Simulation summary

Task: estimate the DFT-r2SCAN result for TiZrHf<sub>2</sub>Si<sub>4</sub> (space group Pm, monoclinic).
Answer: volume 16.6 Å³ per atom

Task: estimate the DFT-PBE result for MgMnS2 (space group C2/m).
Answer: largest spin moment on one atom 4.260 μB

Q: What does GFN1-xTB (tight binding) give for Mo<sub>3</sub>WS<sub>5</sub>Se<sub>3</sub> (space group Cm, monoclinic) (+2.4% biaxial strain in the (100) plane, other dimensions held)?
A: The hole mass (harmonic mean over directions) is 1.304 m_e.

Q: What does DFT-PBEsol give for FePtNi6 (space group Fm-3m)?
A: The volume is 11.2 Å³ per atom.

Q: What does DFT-PBE give for HgNi<sub>4</sub>Ge (space group P-6m2, hexagonal) (remark: doubtful: it includes the strain energy of another functional's geometry)?
A: The energy of formation is 0.06 eV per atom.

Q: What does PET-OMat-S+D3(BJ) (machine-learned potential) give for Al5PAs4 (space group I-4) (-3% biaxial strain in the (001) plane) (remark: without LO-TO splitting)?
A: The top optical phonon is 438 cm⁻¹.

Task: estimate the CHGNet 0.3.0 (machine-learned potential) result for PbSnSe2 (space group R-3m).
Answer: volume 28.9 Å³ per atom

Q: What does PET-MAD-S 1.6 (machine-learned potential) give for Mo<sub>3</sub>NbN<sub>4</sub> (space group P-3m1, trigonal)?
A: The shear modulus (Hill average) is 176.6 GPa, the Young's modulus (Hill average) is 442.1 GPa, the energy relative to the P-6m2 order with 12% unlike pairs is 0.445 meV/atom, the Poisson's ratio (Hill average) is 0.252, the longitudinal speed of sound in a polycrystal is 7.742 km/s and the transverse speed of sound in a polycrystal is 4.460 km/s.

Q: What does TPSS give for NaSH (space group P4/nmm) (remark: doubtful: it includes the strain energy of another functional's geometry)?
A: The energy relative to the Pbcm structure is 8.26 meV/atom.

Q: What does DFT-PBE give for ZrHfGe<sub>2</sub>Se<sub>8</sub> (space group P2, monoclinic)?
A: The calculated smallest direct gap is 0.625 eV.

Task: estimate the PET-OMAD-S (machine-learned potential) result for CsK<sub>5</sub>S<sub>6</sub> (space group Amm2, orthorhombic).
Answer: shear modulus (Hill average) 9.77 GPa and Young's modulus (Hill average) 24.93 GPa

Q: What does DFT-PBE give for TiO<sub>2</sub> (space group P4<sub>2</sub>/nmc, tetragonal)?
A: The energy of formation is -2.93 eV per atom.
As measured, TiO2 (tetragonal) has a formation enthalpy of -945.4 kJ/mol (298 K).

Task: estimate the DFT-PBE result for a free-standing 2D crystal of Ga<sub>2</sub>ScLi<sub>3</sub>S<sub>6</sub> (remark: doubtful: it includes the strain energy of another functional's geometry).
Answer: energy of formation -1.03 eV per atom

Task: estimate the DFT-PBEsol result for Zn<sub>4</sub>Mg<sub>4</sub>S<sub>5</sub>Se<sub>3</sub> (space group R3m, rhombohedral) (-2% biaxial strain in the (0001) plane).
Answer: volume 21.5 Å³ per atom

Task: estimate the PBE+D3(BJ) result for NiPtO<sub>4</sub> (space group C2/m, monoclinic) (-3% biaxial strain in the (100) plane).
Answer: volume 10.8 Å³ per atom

Q: What does GFN1-xTB (tight binding) give for GeSi<sub>5</sub>N<sub>8</sub> (space group I-4, tetragonal) (-1.5% uniaxial strain along [110])?
A: The mean electron mass is 0.92 electron masses.

Task: estimate the MACE-MPA-0 (machine-learned potential) result for Sn<sub>8</sub>AuPd (space group C222, orthorhombic) (+2% biaxial strain in the (001) plane, other dimensions held).
Answer: energy relative to the unstrained cell 7.009 meV/atom and mean in-plane stress, positive in tension 2.083 GPa

Task: estimate the DFT (LDA) result for Te-I (+1.5% biaxial strain in the (11-20) plane, other dimensions held).
Answer: lowest optical phonon at the zone centre (negative if imaginary) 77.44 cm⁻¹

Task: estimate the DFT (LDA) result for Ti<sub>3</sub>ZrS<sub>8</sub> (space group C222, orthorhombic) (-0.5% biaxial strain in the (001) plane).
Answer: calculated band gap 0.00 eV

Q: What does MACE-MPA-0+D3(BJ) (machine-learned potential) give for HfZrO<sub>4</sub> (space group I-4m2, tetragonal) (on the lattice of ZrTiO4) (remark: without LO-TO splitting)?
A: The top optical phonon is 682 cm⁻¹.

Task: estimate the DFT-PBE result for Al<sub>6</sub>InPAs<sub>6</sub> (space group Imm2, orthorhombic).
Answer: energy of formation -0.46 eV per atom

Q: What does PET-OMat-S (machine-learned potential) give for NbTaC<sub>2</sub> (space group P-6m2, hexagonal) (-0.8% biaxial strain in the (0001) plane)?
A: The volume is 13.1 Å³ per atom.

Task: estimate the DFT-PBEsol result for face-centered cubic Ba.
Answer: density of states within about 0.2 eV of the Fermi level 1.670 states/eV per atom, mean Fermi velocity 2.410 10⁵ m/s, Drude plasma energy (mean over directions) 2.420 eV and resistivity times mean free path, ρλ (mean over directions) 25.64 10⁻¹⁶ Ω m²

Q: What does MACE-MPA-0 (machine-learned potential) give for Zn3S2Se (space group P3m1) (+1.2% biaxial strain in the (0001) plane)?
A: The energy relative to the unstrained cell is 2.524 meV/atom and the mean in-plane stress, positive in tension is 1.548 GPa.